Computed values

- FeIr3Nb2 [No. 65]: AM05 computed band gap 0.00 eV